Calculated properties

* V<sub>3</sub>B<sub>2</sub>/InGaP<sub>2</sub>(001) interface: r²SCAN with HSE06 band edges (remark: this method failed its lab check) n-SBH 0.80 eV, p-SBH 0.94 eV
* In-on-Al or In-on-Ga substitutional defect at the interface of Al<sub>0.25</sub>Ga<sub>0.75</sub>N on (0001) GaN, 2.85×10¹⁴ per cm²: hybrid DFT (HSE06) E(Ga site, bulk GaN) − E(main interface site) 0.06 eV, E(Ga site, 1st atomic layer of GaN) − E(main interface site) 0.05 eV, site energy when replacing gallium in the second atomic layer of Al<sub>0.25</sub>Ga<sub>0.75</sub>N, with the main interface site taken as zero 0.00 eV, E(Ga site, bulk Al<sub>0.25</sub>Ga<sub>0.75</sub>N) − E(main interface site) -0.02 eV
* RuB<sub>2</sub>(110) on top of Cu<sub>3</sub>Ge(001): r²SCAN+rVV10 interfacial work of separation 2.55 J/m2, shortest nearest-neighbor distance across the interface 2.04 Å, ΔΦ (RuB<sub>2</sub> relative to Cu<sub>3</sub>Ge) 0.72 eV
* c-BN(110) on top of La<sub>2</sub>O<sub>2</sub>Te(103): r²SCAN+rVV10 interfacial work of separation 0.78 J/m2, shortest nearest-neighbor distance across the interface 1.42 Å, dipole-induced potential shift at the interface 0.94 eV
* Ge<sub>2</sub>Sb<sub>2</sub>Te<sub>5</sub>(0001) on top of Ba<sub>4</sub>As<sub>2</sub>O(001): r²SCAN+rVV10 interfacial work of separation 0.50 J/m2, shortest nearest-neighbor distance across the interface 3.52 Å, dipole-induced potential shift at the interface 1.44 eV
* YIn<sub>3</sub>/c-BN(110) interface: DFT (r2SCAN) interfacial energy γ 3.04 J/m2
* La<sub>2</sub>Ni<sub>3</sub>/ZnS(001) interface: DFT (r2SCAN) interfacial energy γ -2.31 J/m2
* trigonal La<sub>2</sub>O<sub>3</sub>(0001) on top of single-layer WSe<sub>2</sub>: r²SCAN+rVV10 (remark: an idealized interface; this method failed its lab check) clamped-ion inverse interface capacitance 7.6 m²/F, excess equivalent oxide thickness Δt<sub>eq</sub> at fixed ionic positions 2.6 Å
* Ta<sub>3</sub>Co/SiO<sub>2</sub>: DFT (r2SCAN) (remark: a learned potential made the glass) effective metal work function 3.905 eV, work function Φ of the detached electrode 4.032 eV
* NiSb(10-11) on top of Zn<sub>2</sub>SnO<sub>4</sub>(001) [spinel (100)]: r²SCAN+rVV10 shortest nearest-neighbor distance across the interface 1.91 Å, dipole-induced potential shift at the interface 0.18 eV
* amorphous Al1O1.09N0.27 on InGaAs2: dielectric-dependent PBE0 (remark: a learned potential made the glass; this method failed its lab check) calculated dielectric film band gap (E<sub>g</sub>) 5.923 eV
* cubic CuI(110) on top of InAs(110): r²SCAN+rVV10 interfacial work of separation 0.87 J/m2, distance between the closest film and substrate atoms 2.32 Å, dipole-induced energy shift at the interface 0.09 eV
* HfSi<sub>2</sub>/GaAs(001) interface: r²SCAN with HSE06 band edges (remark: this method failed a lab check: a barrier's change between two contacts on one III–V crystal; this method failed a lab check: a barrier's change between two nitrides or other such compounds on Si or Ge) n-SBH 0.77 eV, p-SBH 0.46 eV
* Mo in place of Ni at the interface of NiSi2(111) on Si(111), type B, 1.95×10¹⁴ per cm²: hybrid DFT (HSE06) (remark: another sort of site lies lower; a nearly equal site gives another shift; a lone dopant may differ; an idealized interface; the same calculation in r2SCAN failed its lab check) site energy when replacing nickel in the second atomic layer of NiSi<sub>2</sub>, with the main interface site taken as zero -0.01 eV, solute energy measured from the principal interface site (substitutional for Si, third NiSi<sub>2</sub> atomic plane) -0.85 eV, E(Ni site, bulk NiSi<sub>2</sub>) − E(main interface site) -0.87 eV
* Fe<sub>2</sub>O<sub>3</sub>(0001)/cubic GeTe(111) heterointerface: r²SCAN+rVV10 with HSE06 band edges ΔE<sub>v</sub> (Fe<sub>2</sub>O<sub>3</sub> relative to GeTe) -2.38 eV, ΔE<sub>c</sub> (Fe<sub>2</sub>O<sub>3</sub> relative to GeTe) 0.78 eV
* GaTa/HfO<sub>2</sub>: DFT (r2SCAN) (remark: a learned potential made the glass; this method failed a lab check: effective work function on HfO₂) effective metal work function 3.867 eV